Calculated properties

compound, system, method, remark, result
gaseous AlCl2(SH)⁺, "doublet, cation of: dichloro(sulfanyl)aluminium", ωB97X-D3(BJ), -, zero-point energy 0.327 eV; lowest harmonic wavenumber 51 cm-1; highest harmonic wavenumber 2674 cm-1
gaseous GaCl2(OH2)⁻, "singlet, in loosely held pieces, anion of: aquadichlorogallium", ωB97X-D3(BJ), -, zero-point energy 0.706 eV; lowest harmonic wavenumber 17 cm-1; highest harmonic wavenumber 3805 cm-1
gaseous Hf(vinyl)Cl3⁻, "doublet, anion of: trichloro(vinyl)hafnium", ωB97X-D3(BJ), -, zero-point energy 1.189 eV
gaseous AsFCl⁻, "singlet, anion of: chlorofluoroarsenic", ωB97X-D3(BJ), -, zero-point energy 0.067 eV
gaseous nHexNH2, name: hexylamine, ωB97X-D3(BJ), -, zero-point energy 5.668 eV
gaseous Hf(OEt)4⁻, "doublet, anion of: tetraethoxohafnium", ωB97X-D3(BJ), the ion is at best metastable, zero-point energy 7.578 eV
gaseous CoF(CO)3⁺, "quartet, cation of: tricarbonylfluorocobalt", ωB97X-D3(BJ), a ground state's spin is unsure, zero-point energy 0.663 eV; lowest harmonic wavenumber 50 cm-1; highest harmonic wavenumber 2352 cm-1
gaseous SiEtCl2, name: dichloro(ethyl)silicon, ωB97X-D3(BJ), -, zero-point energy 1.898 eV
gaseous SiH2Cl2⁻, "doublet, anion of: dichlorosilane (DCS)", ωB97X-D3(BJ), -, zero-point energy 0.492 eV; lowest harmonic wavenumber 156 cm-1; highest harmonic wavenumber 2188 cm-1
gaseous Ga(OH2), name: aquagallium, ωB97X-D3(BJ), -, zero-point energy 0.621 eV
gaseous Co(acac)3, name: tris(acetylacetonato)cobalt, ωB97X-D3(BJ), -, zero-point energy 9.377 eV
gaseous Co(CO)2(NO)(CNMe)⁻, "doublet, anion of: dicarbonyl(methyl isocyanide)(nitrosyl)cobalt", ωB97X-D3(BJ), -, zero-point energy 1.872 eV